r2SCAN+rVV10 predicts that an inhibitor layer of (dimethylamino)trimethylsilane (bound by SiMe3(NMe2) + H* → SiC3H9* + C2H7N) on Si(100)-(2×1), with one OH and one H on each dimer, and every OH on the same side of the row (1.18 nm² cell, 0.8 molecules per nm²) has an energy of the highest occupied electronic state of the slab with respect to the vacuum level of -4.78 eV and a slab CBM vs. vacuum of -3.24 eV.